Simulation summary

## Ca2MgPd13Si2 (P4/mmm)
DFT-r2SCAN results
bulk modulus K: 135 GPa

## SrCa2SnTe4 (R-3m)
DFT-HSE06 results
calculated minimum direct energy gap: 1.24 eV
calculated energy gap including spin-orbit interaction: 1.04 eV